First-principles data

When an isolated [100] nanowire with a diameter of 0.45 nm, made of palladium monosilicide in No. 62 (6 atoms per unit cell, composition Pd3Si3) is calculated with RPBE on rescaled r2SCAN geometries (remark: this method missed its lab check on elements' work functions; partly reconstructed from the ideal cut; counted from a Fermi level inside its gap), the electron work function is 4.26 eV.
We ran r2SCAN on HSE06 geometries on hafnium-site chromium in ordered Hf0.5Zr0.5O2 in No. 7 (polar orthorhombic phase, Hf and Zr in alternate (001) planes, charge 0, spin 1, about C1 symmetry, nucleus: Zr with 7 O at 2.04 to 2.33 Å, 3.34 Å from the atom with the most spin) (remark: hardly checked against measurements for such a metal; the isotropic part lacks core polarization; in a test radical the isotropic part was over 25% off the all-electron value) and found that its ⁹¹Zr anisotropic hyperfine coupling constant b (A∥ = a + 2b) is -0.51 MHz.
When WO2Cl adsorbed on Si-terminated tetragonal WSi2(112) precovered with 12.9 O per nm² (1.24 nm² cell) is calculated with r2SCAN+rVV10//rev-vdW-DF2 (remark: the same calculation in rev-vdW-DF2 missed its lab check on clean surfaces; the surface itself rearranges; the layer rearranges into a higher form than its reference, and a lower one may exist; may include a further rebuilding of the surface), the energy of adsorption (negative = exothermic) is -4.02 eV and the change in adsorption energy relative to the clean surface (positive = weaker binding) is 1.22 eV.
We ran LAK with a full core hole on r2SCAN geometries on an O atom (neighbours Zn at 1.88 Å (which has 4 O), Zn at 1.90 Å (4 O), Zn at 1.90 Å (4 O)) in amorphous GaZnO_x (Ga/Zn = 1/5) (pristine, quenched model 5, 1 eV broadening, energies calibrated against the measured ZnO peak) (remark: such values missed their lab check; a learned potential made the glass) and found that its rising-edge energy at 0.25 Mb in the O K-edge absorption spectrum is 531.34 eV, its O K-edge XAS intensity-weighted average energy (IWAE, 528–548 eV) is 538.71 eV, its O K-edge XAS peak position (1st of 3 peaks) is 534.6 eV, its O K-edge photoabsorption peak location (no. 2 of 3) is 538.5 eV and its energy of the 3rd of 3 peaks in the O K-edge XAS spectrum is 546.7 eV.
We ran DFT-r2SCAN on a fluorine interstitial in zinc-blende Ge0.5Si0.5 (ordered host, defect in charge state +1) (remark: rough, as an atom is too loosely held to be harmonic; its structure depends on the supercell's size) and found that its k_stretch(F–Si) for the nearest Si is 13.9 eV/Å², its k_stretch(F–Ge) for the nearest Ge is 3.3 eV/Å², its F–Ge stretching force constant for the 2nd nearest Ge atom is 1.4 eV/Å², its F–Si stretching force constant for the 2nd nearest Si atom is 1.1 eV/Å², its k_stretch(F–Ge) for the 3rd nearest Ge is 1.0 eV/Å² and its k_stretch(F–Si) for the 3rd nearest Si is 1.0 eV/Å².
We ran DFT-r2SCAN on an extra Ti atom in amorphous HfSiO4 (charge +1, mean over cells' lowest sites) (remark: this method missed its lab check; a learned potential made the glass; charge or spin leaves the guest in some cells) and found that its nearest-neighbor distance of Ti is 2.01 Å.
We ran PBEsol at r2SCAN's lattice on a defect pair of indium-site silicon and indium-site magnesium in indium monophosphide (charge state 0, Cs symmetry) (remark: further local modes may be missing) and found that its Si–P separation averaged over 4 neighbours of the defect's silicon atom (64-site supercell, single-k-point sampling) is 2.318 Å and its Mg–P separation averaged over 4 neighbours of the defect's magnesium atom (64-site supercell, single-k-point sampling) is 2.545 Å.
When gallium-site cobalt in ordered Ga0.875Al0.125As in No. 216 (atomically ordered alloy, substitution at the 4a Wyckoff site, 4 neighbouring As atoms, average site–As distance 2.46 Å, atoms exchanged with the pure elements) is calculated with DFT-HSE06 (remark: a hybrid suits this metal reservoir poorly; not checked against measurements), the midgap formation energy is 0.62 eV, the energetically most favorable charge state, Fermi level halfway between VBM and CBM is -1 e, the ΔEf(q = 0) with the Fermi energy at the VBM is 1.17 eV and the ΔEf(q = -1) with the Fermi energy at the VBM is 1.37 eV.